[r²SCAN+rVV10] Im-3m Ta(110) on P-3m1 SnSe2(0001): shortest distance across = 2.52 Å, interface dipole = -0.59 eV
[r²SCAN+rVV10] P4/mmm TiAlN2(001) [rock salt (100)] on Fm-3m Ca(100): work of separation = 0.84 J/m², shortest distance across = 2.79 Å, contact potential = -1.20 eV
[r²SCAN+rVV10 with HSE06 band edges] silver(111)–ML MoSi2N4 interface (remark: this method failed a lab check: a barrier's change between two contacts, against spectra): electron barrier = 0.088 eV, hole barrier = 2.289 eV
[r²SCAN+rVV10] gold(111) bonded to magnesium fluoride (110) (remark: this method failed a lab check: a work of adhesion's change between two substrates): work of separation = 0.44 J/m², work of adhesion (at most twice the metal's surface energy) = 0.44 J/m², contact angle = 130 degrees
[r²SCAN with HSE06's opening] a-SiO2/largely crystalline HfO2 with a dipole layer of mixed oxide, 75% Li plus 25% Sr (remark: a learned potential made the glass): calculated slab gap = 4.979 eV
[r²SCAN+rVV10] cadmium germanium arsenide (110) with a magnesium silicon arsenide (110) overlayer: work of separation = 0.98 J/m², shortest distance across = 2.34 Å, interface dipole = -0.12 eV
[r2SCAN] interface between PdCu3 and 6H-SiC(0001): interface energy = 1.17 J/m²
[r²SCAN+rVV10 with HSE06 band edges] Pnma PtSi(100) on Pmn21 Cu2ZnSiS4(010) (remark: this method failed a lab check: a barrier's change between two metals on one substrate): electron barrier = 1.84 eV, hole barrier = 0.86 eV
[r²SCAN with HSE06 band edges] a-Al2O3 with a largely disordered Al3Sr metal gate, with 4.5 O/nm² at the interface (remark: a learned potential made the glass; doubtful): hole barrier = 5.275 eV
[r²SCAN+rVV10] BL TaCoTe2: normal stiffness = 61.6 GPa/nm, shear stiffness = 14.2 GPa/nm, gap between the layers' outermost nuclei = 2.757 Å
[r²SCAN+rVV10] gallium antimonide (110) with an AlInAs2(100) [zincblende (110)] overlayer: work of separation = 1.56 J/m², shortest distance across = 2.47 Å, interface dipole = 0.09 eV
[HSE06] Se_Si at the B-type NiSi2/Si(111) interface, 1.95×10¹⁴ cm⁻² (remark: an idealized interface; the same calculation in r2SCAN failed its lab check): segregation energy (from the interior of Si) = -1.23 eV, segregation energy (from the interior of NiSi2) = -1.31 eV, partition energy (inside NiSi2 less inside Si) = 0.08 eV, shift of the electron barrier (doped less clean) = -0.50 eV
[r²SCAN+rVV10] P63/mmc Nb4AlC3(0001) on Pm-3m TmIn3(111): work of separation = 3.53 J/m², shortest distance across = 3.03 Å, contact potential = 0.46 eV
[r²SCAN+rVV10] P63/mmc La(0001) on Fm-3m CaTe(100): shortest distance across = 3.45 Å, interface dipole = 0.65 eV
[r²SCAN+rVV10 with HSE06 band edges] P42/mnm Ti2N(110) on Fm-3m ZrO2(111) (remark: this method failed a lab check: a barrier's change between two metals on one substrate): electron barrier = 0.84 eV, hole barrier = 4.15 eV
[r²SCAN+rVV10] vertical MoTeSe/tin disulfide heterostructure of monolayers: binding energy = 14.90 meV/Å², spacing = 3.429 Å, interface dipole = 0.009 eV
[r²SCAN+rVV10] CaMg2As2(0001) with an Y3TaO7(110) overlayer: work of separation = 1.14 J/m², shortest distance across = 2.00 Å, interface dipole = -0.38 eV
[r²SCAN+rVV10] Fm-3m TaC(100) on Im-3m Fe(100): work of separation = 2.89 J/m², shortest distance across = 2.00 Å, contact potential = -0.10 eV
[r²SCAN+rVV10 with HSE06 band edges] Pm-3m Ti3AlC(100) on Pnma BaCu2Se2(100) (remark: this method failed a lab check: a barrier's change between two metals on one substrate): electron barrier = 0.62 eV, hole barrier = 1.07 eV
[r²SCAN+rVV10] nickel(001) bonded to zinc oxide (11−20): spacing = 1.77 Å
[r²SCAN+rVV10 with HSE06 band edges] P4/mmm PdHg(101) on Pa-3 PtP2(100) (remark: this method failed a lab check: a barrier's change between two metals on one substrate): electron barrier = 0.97 eV, hole barrier = 0.79 eV
[r²SCAN+rVV10] Pt3Sn(111) bonded to zinc oxide (11−20): spacing = 2.19 Å
[HSE06] Sn in place of Si at the interface of NiSi(101) on Si(111), 1.95×10¹⁴ per cm² (remark: an idealized interface; the same calculation in r2SCAN failed its lab check): energy relative to the main interface site (in place of Si, in the interior of Si) = 0.55 eV, energy relative to the main interface site (in place of Si, in the third atomic layer of Si) = 0.41 eV, energy relative to the main interface site (in place of Si, in the first atomic layer of NiSi) = 0.00 eV, energy relative to the main interface site (in place of Si, in the interior of NiSi) = 0.95 eV
[r²SCAN+rVV10] P63/mmc Ti2InN(0001) on F-43m SiGe(110) (remark: this method failed a lab check: work of separation): work of separation = 3.95 J/m²
[r2SCAN] interface between titanium aluminide and InGaAs2(001): interface energy = 0.30 J/m²
[r²SCAN with hybrid band edges] amorphous Nb0.8Ti0.2O2.06N0.23 on 4H-SiC (remark: a learned potential made the glass): hole barrier = 1.671 eV
[r²SCAN+rVV10] nickel disilicide (110) with a cubic lanthanum aluminate (110) overlayer (remark: this method missed its lab check): electronic permittivity of the film along the normal = 4.47
[r²SCAN with hybrid band edges] 4H-SiC with an a-Sc0.6Ca0.4O1.3 overlayer (remark: a learned potential made the glass): hole barrier = 2.098 eV
[r²SCAN+rVV10] P-31m Ta2N(10-10) on Pnma SrCaSi(001) (remark: this method failed a lab check: work of separation): work of separation = 2.02 J/m²
[r²SCAN+rVV10] potassium sulfide (111) with a gallium selenide (0001) [P63/mmc] overlayer: work of separation = 0.19 J/m², shortest distance across = 3.32 Å, interface dipole = 1.09 eV
[r²SCAN+rVV10] titanium dioxide (101) [I41/amd] with a tantalum(110) overlayer: shortest distance across = 1.96 Å, interface dipole = -0.02 eV
[HSE06 with spin–orbit coupling] AlSb/InAs0.8125Sb0.1875 on InAs(001): electron barrier from the first layer into the second = -1.302 eV, hole barrier from the first layer into the second = -0.006 eV, calculated first layer's gap = 1.419 eV, calculated second layer's gap = 0.112 eV